DFT results

formula, space group, method, result
Ca4Ga2Ge5, "P2/m, #10", r2SCAN, ρ × λ (worst axis) 38.4 ×10⁻¹⁶ Ω m²
YbAgAuSi2, "I-4m2, #119", r2SCAN, ρ × λ (worst axis) 16.5 ×10⁻¹⁶ Ω m²
La6Ge3TeS2, "C2/m, #12", r²SCAN+rVV10, ρ × λ (worst axis) 174 ×10⁻¹⁶ Ω m²
Pd6BiTe, "P4/mmm, #123", r2SCAN, ρ × λ (worst axis) 19.3 ×10⁻¹⁶ Ω m²
YRu2Ge3, Cmcm, r2SCAN, ρ × λ (worst axis) 33.2 ×10⁻¹⁶ Ω m²
LaScRuSi2, "I-4m2, #119", r2SCAN, ρ × λ (worst axis) 27.9 ×10⁻¹⁶ Ω m²
La6RuRh2Pt, "R3, #146", r2SCAN, ρ × λ (worst axis) 37.9 ×10⁻¹⁶ Ω m²
Y3NiGa10, "Pmmm, #47", r2SCAN, ρ × λ (worst axis) 59.7 ×10⁻¹⁶ Ω m²
NbNi9Ga2, P4/mmm, r2SCAN, ρ × λ (worst axis) 33.3 ×10⁻¹⁶ Ω m²; spin polarization P of the electric current 5 %
Ag3ZnGa, "C2/m, #12", r2SCAN, ρ × λ (worst axis) 16.9 ×10⁻¹⁶ Ω m²
Ca2ScPt4Ge3, "P-4m2, #115", r2SCAN, ρ × λ (worst axis) 24.5 ×10⁻¹⁶ Ω m²
Zr2Pd2Ga3, "C2/m, #12", r2SCAN, ρ × λ (worst axis) 32.2 ×10⁻¹⁶ Ω m²
Ca3CuAg2, "Pnma, #62", r2SCAN, ρ × λ (worst axis) 62.4 ×10⁻¹⁶ Ω m²
La2RuAgIn, "P2_1/m, #11", r2SCAN, ρ × λ (worst axis) 31.3 ×10⁻¹⁶ Ω m²
Pd2Pt5Si3, "Cmc2_1, #36", r2SCAN, ρ × λ (worst axis) 29.7 ×10⁻¹⁶ Ω m²
Sc4Mg3Fe, P4/mmm, r2SCAN, ρ × λ (worst axis) 112 ×10⁻¹⁶ Ω m²
V3Cr3Sn2, "R32, #155", r2SCAN, ρ × λ (worst axis) 35.6 ×10⁻¹⁶ Ω m²; spin polarization P of the electric current -13 %
CaIr3Si2, "P6/mmm, #191", r2SCAN, ρ × λ (worst axis) 28.5 ×10⁻¹⁶ Ω m²
Sc4PtCu2Ag, "R-3m, #166", r2SCAN, ρ × λ (worst axis) 13.5 ×10⁻¹⁶ Ω m²
CoMn2Te4, "C2/m, #12", r2SCAN, ρ × λ (worst axis) 26.0 ×10⁻¹⁶ Ω m²; spin polarization P of the electric current 90 %
BiRhSbO6, "P-31c, #163", r2SCAN, ρ × λ (worst axis) 50.2 ×10⁻¹⁶ Ω m²; spin polarization P of the electric current -81 %
CaAgO2, Pmma, r2SCAN, ρ × λ (worst axis) 126 ×10⁻¹⁶ Ω m²
Y10RuGa3, P63/mmc, r2SCAN, ρ × λ (worst axis) 47.4 ×10⁻¹⁶ Ω m²
Sr6PdAu2, Pnnm, r2SCAN, ρ × λ (worst axis) 112 ×10⁻¹⁶ Ω m²
Pd5Zn2Al, Pbam, r2SCAN, ρ × λ (worst axis) 17.9 ×10⁻¹⁶ Ω m²
ZrNi12Al3, P4/mmm, r2SCAN, ρ × λ (worst axis) 35.6 ×10⁻¹⁶ Ω m²; spin polarization P of the electric current 12 %
ZnGa4, "P4/mmm, #123", r2SCAN, ρ × λ (worst axis) 10.0 ×10⁻¹⁶ Ω m²
V3Cr4Mn, "P4/mmm, #123", r2SCAN, ρ × λ (worst axis) 25.1 ×10⁻¹⁶ Ω m²; spin polarization P of the electric current -21 %
CaMgZn, Cmcm, r2SCAN, ρ × λ (worst axis) 14.0 ×10⁻¹⁶ Ω m²
ScNi2Cu, "I4/mmm, #139", r2SCAN, ρ × λ (worst axis) 18.1 ×10⁻¹⁶ Ω m²
SrAg2Zn10, "Fmmm, #69", r2SCAN, ρ × λ (worst axis) 14.4 ×10⁻¹⁶ Ω m²
Mn2ScO6, "P-31m, #162", r²SCAN+U, ρ × λ (worst axis) 33.2 ×10⁻¹⁶ Ω m²; spin polarization P of the electric current 100 %